1. rhodium (211) substrate carrying an adsorbed layer of atomic fluorine, 1.07 nm² cell: rev-vdW-DF2 eΦ at an adsorbate coverage of 16.9 per nm² 7.54 eV, average Bader charge per adsorbate at a coverage of 16.9 nm⁻² -0.52 e
2. adlayer of NH on the Si termination of NbSi2(10-12), 1.53 nm² cell: rev-vdW-DF2 (remark: the surface itself rearranges) eΦ at an adsorbate coverage of 7.8 per nm² 3.39 eV, average Bader charge per adsorbate at a coverage of 7.8 nm⁻² -1.39 e, eΦ at an adsorbate coverage of 9.8 per nm² 3.36 eV, average Bader charge per adsorbate at a coverage of 9.8 nm⁻² -1.40 e, eΦ at an adsorbate coverage of 13.7 per nm² 3.67 eV, average Bader charge per adsorbate at a coverage of 13.7 nm⁻² -1.42 e
3. an adlayer of NH on Sc/Si-terminated ScSi(010) (axes c < a < b), 1.16 nm² cell: rev-vdW-DF2 (remark: the surface itself rearranges; at best metastable in rev-vdW-DF2; may be far too high, as forms that rebuild the surface were set aside) eΦ at an adsorbate coverage of 13.8 per nm² 2.92 eV, average Bader charge per adsorbate at a coverage of 13.8 nm⁻² -1.40 e
4. initially bare cubic TaN(100) with 2.6 N per nm² removed and 3 Cl put in place of each, 0.77 nm² cell: rev-vdW-DF2//r2SCAN+rVV10 (remark: r2SCAN+rVV10's magnetism here may be an artefact; the starting surface has a lower form) work function Φ 5.67 eV, work function change upon surface modification 2.15 eV
5. SiH3 adlayer on the Si-terminated IrSi(011) surface (axes b < a < c), 1.57 nm² cell: rev-vdW-DF2 (remark: at best metastable in rev-vdW-DF2) eΦ at an adsorbate coverage of 0.6 per nm² 4.83 eV, average Bader charge per adsorbate at a coverage of 0.6 nm⁻² 0.49 e, eΦ at an adsorbate coverage of 5.7 per nm² 4.38 eV, average Bader charge per adsorbate at a coverage of 5.7 nm⁻² 0.23 e, eΦ at an adsorbate coverage of 6.4 per nm² 4.53 eV, average Bader charge per adsorbate at a coverage of 6.4 nm⁻² 0.20 e
6. bare W(110), full inhibitor layer of benzotriazole (bound by benzotriazole → C6H5N3*), 1.48 nm² cell, 2.0 molecules per nm²: r2SCAN+rVV10 (remark: sensitive to the site) work function Φ 3.67 eV
7. an adlayer of atomic H on Ni/Si-terminated NiSi(010) (axes b < a < c), 1.16 nm² cell: rev-vdW-DF2 eΦ at an adsorbate coverage of 10.4 per nm² 4.98 eV, average Bader charge per adsorbate at a coverage of 10.4 nm⁻² -0.48 e, eΦ at an adsorbate coverage of 13.9 per nm² 5.01 eV, average Bader charge per adsorbate at a coverage of 13.9 nm⁻² -0.41 e, eΦ at an adsorbate coverage of 17.3 per nm² 4.93 eV, average Bader charge per adsorbate at a coverage of 17.3 nm⁻² -0.39 e
8. cubic AlPt (P213, no. 198), substrate-free layer, 2.19 nm thick, parallel to the (100) plane, 18 atomic layers, both faces Al/Pt-terminated and cut 0.92 Å above the next Al/Pt layer: RPBE on rescaled r2SCAN geometries (remark: this method missed its lab check on elements' work functions) work function 4.39 eV
9. cubic NiSi2 (Fm-3m, no. 225), substrate-free layer, 3.05 nm thick, parallel to the (110) plane, 16 atomic layers: PBEsol on rescaled r2SCAN geometries (remark: this method missed its lab check on elements' work functions) work function 4.65 eV
10. cubic RhSi (P213, no. 198), unsupported Ø 0.44 nm nanowire with [110] axial orientation, made, 8 atoms per repeat, as Rh4Si4: PBEsol on rescaled r2SCAN geometries (remark: this method missed its lab check on elements' work functions; partly reconstructed from the ideal cut) work function 4.27 eV
11. an adlayer of CO on Mo(321), 1.11 nm² cell: rev-vdW-DF2 (remark: the surface itself rearranges; at best metastable in rev-vdW-DF2; a forced packing, past saturation; lies above a mixture of thinner and denser layers in rev-vdW-DF2) eΦ at an adsorbate coverage of 18.9 per nm² 6.37 eV, average Bader charge per adsorbate at a coverage of 18.9 nm⁻² -0.48 e
12. N/Al(111) with 14.5 N atoms nm⁻² adsorbed on the originally clean surface, 0.83 nm² cell: RPBE//r2SCAN+rVV10 (remark: a rebuilt layer, which a real surface needn't reach; r2SCAN+rVV10 missed its lab check on level shifts) work function Φ 3.60 eV, work function change upon surface modification -0.42 eV
13. N/Cu(110) with 11.2 N atoms nm⁻² adsorbed on the originally clean surface, 0.72 nm² cell: r2SCAN+rVV10 (remark: a rebuilt layer, which a real surface needn't reach; this method missed its lab check on level shifts) work function Φ 4.85 eV, work function change upon surface modification 0.31 eV
14. Pd(100) substrate with a pseudomorphic W coating, 3 monolayers: r2SCAN+rVV10 (remark: the slab's magnetism may be an artefact) work function Φ 4.91 eV, shortest adlayer–Pd(substrate) interatomic distance, first adlayer 2.71 Å, Bader atomic charge averaged over the first layer 0.38 e, surface-layer spin moment per atom, magnitude, from Hirshfeld analysis 0.00 μ_B, d-band center of the top layer relative to the Fermi level 0.00 eV
15. orthorhombic Si2Ti (Fddd, no. 70), substrate-free layer, 1.07 nm thick, parallel to the (001) plane, with a the shortest axis and c the longest, 5 atomic layers, with 5.1 O atoms/nm² adsorbed in an ordered layer on the top face: DFT (r2SCAN) (remark: this method missed its lab check on elements' work functions) work function Φ averaged over both faces 3.79 eV
16. adlayer of COD on Ir(211), 1.82 nm² cell, cod: 1,5-cyclooctadiene: rev-vdW-DF2 eΦ at an adsorbate coverage of 0.5 per nm² 4.80 eV, average Bader charge per adsorbate at a coverage of 0.5 nm⁻² 0.01 e, eΦ at an adsorbate coverage of 1.1 per nm² 4.32 eV, average Bader charge per adsorbate at a coverage of 1.1 nm⁻² -0.06 e, eΦ at an adsorbate coverage of 1.6 per nm² 4.01 eV, average Bader charge per adsorbate at a coverage of 1.6 nm⁻² -0.15 e
17. pseudomorphic Al on bare cubic TaN(100), 2 monolayers: r2SCAN+rVV10 (remark: includes a change of the substrate itself; a soft, vacancy-free slab, unlike the real crystal; the slab's layers can slide, which moves energies by 0.2 eV) work function Φ 3.98 eV, shortest adlayer–N(substrate) interatomic distance, first adlayer 2.19 Å, Bader atomic charge averaged over the first layer 0.77 e, surface-layer spin moment per atom, magnitude, from Hirshfeld analysis 0.00 μ_B
18. tetragonal PTa (I41md, no. 109), unsupported Ø 0.92 nm nanowire with [110] axial orientation, made, 20 atoms per repeat, as Ta10P10: PBEsol on rescaled r2SCAN geometries (remark: this method missed its lab check on elements' work functions) work function 4.36 eV
19. bare Ru(0001) surface, full inhibitor layer of CF3COOH (bound by CF3COOH → C2O2F3* + ½ H2), 1.57 nm² cell, 6.3 molecules per nm²: r2SCAN+rVV10 work function Φ 6.09 eV
20. an adlayer of NH on Si-terminated Mo5Si3(110), 1.01 nm² cell: rev-vdW-DF2 eΦ at an adsorbate coverage of 1.0 per nm² 4.65 eV, average Bader charge per adsorbate at a coverage of 1.0 nm⁻² -1.18 e, eΦ at an adsorbate coverage of 4.0 per nm² 3.70 eV, average Bader charge per adsorbate at a coverage of 4.0 nm⁻² -1.26 e, eΦ at an adsorbate coverage of 6.0 per nm² 3.08 eV, average Bader charge per adsorbate at a coverage of 6.0 nm⁻² -1.35 e
21. pseudomorphic Zn on single-layer WS2, 3 monolayers: r2SCAN+rVV10 work function Φ 4.46 eV, shortest adlayer–S(substrate) interatomic distance, first adlayer 2.49 Å, Bader atomic charge averaged over the first layer 0.15 e, surface-layer spin moment per atom, magnitude, from Hirshfeld analysis 0.00 μ_B
22. Pd(110) substrate with a pseudomorphic V coating, 2 monolayers: r2SCAN+rVV10 (remark: the slab's magnetism may be an artefact) work function Φ 3.90 eV, shortest adlayer–Pd(substrate) interatomic distance, first adlayer 2.60 Å, Bader atomic charge averaged over the first layer 0.59 e, surface-layer spin moment per atom, magnitude, from Hirshfeld analysis 2.48 μ_B, d-band center of the top layer relative to the Fermi level 0.91 eV
23. one Pd atom on a free-standing trigonal-prismatic (1H) NbS2 monolayer missing one S atom from its upper face, where it lands from above, in a periodic sheet of 47 atoms: rev-vdW-DF2 work function of the atom-bearing side 6.06 eV
24. pseudomorphic Ti on bare ZrN(100), 1 monolayer: r2SCAN+rVV10 work function Φ 3.71 eV, shortest adlayer–N(substrate) interatomic distance, first adlayer 2.01 Å, Bader atomic charge averaged over the first layer 0.38 e, surface-layer spin moment per atom, magnitude, from Hirshfeld analysis 0.76 μ_B, d-band center of the top layer relative to the Fermi level 0.96 eV